Simulation summary

Compound, System, Functional, Remark, Result
low-cristobalite SiO2(101) carrying 4.9 single (Q³) SiOH groups per 100 Å², "reaction Zn-O-H* + Ti(OMe)4 → Zn-O-Ti(OMe)3* + MeOH (next cycle's ligand exchange; following O-H* + ZnMe2 → O-ZnMe* + CH4 and then O-ZnMe* + H2O → O-Zn(OH)* + CH4; the grafted Zn is bonded to one O and one OH of the surface), 1.63 nm² cell", rev-vdW-DF2//r2SCAN+rVV10, not checked against measurements, "E(pre-reaction complex) − E(surface) − E(gas-phase reactant) -1.53 eV; energy of reaction ΔE_r (reactants and products both separated) -0.46 eV; energy change on going from infinitely separated reactants to surface-bound products, before any desorb -1.23 eV; energy cost of releasing the product molecule from the surface into the gas phase 0.77 eV"
clean Ge(100)-p(2×2) with buckled dimers, "reaction GaMe3 → GaMe2* + Me* (dissociative adsorption), 1.28 nm² cell", HSE06-D3(BJ)//r2SCAN+rVV10, not checked against measurements, "adsorption energy before reaction, E(adsorbed) − E(separated) -0.65 eV; product energy referenced to the separated reactants -2.18 eV; energy of reaction from isolated reactants to product, at the best site identified -2.23 eV"
mono-Cl-terminated Si(100)-(2×1) (one Cl bonded to each dimer atom), "etch step Cl(g) → Cl (on its neighbour Si), with none of the surface's bonds parted (the first reaction of Cl• near the Si-Si back bond of (*Si)2(*SiCl)SiCl; doped with As; As in place of a subsurface Si, two bonds from the site), 1.18 nm² cell", r2SCAN+rVV10, not checked against measurements; without the halogen atom's spin-orbit coupling, E_ads of the reactant prior to reaction (more negative = stronger binding) -0.79 eV
β-Si3N4(0001) with 6.0 NH2 and 6.0 NH per nm², "etch step (*N)2(*NH)Ti(NH2) + HF(g) → (*N)2(*NH)TiF + NH3(g) (HF replacing NH2; Ti in place of the reacting Si atom), 1.50 nm² cell", HSE06-D3(BJ)//r2SCAN+rVV10 with a CCSD(T) cluster correction, not checked against measurements; a proton is already shared or passed in the adsorbed state, E_ads = E(surface + reactant) − E(surface) − E(reactant) -0.90 eV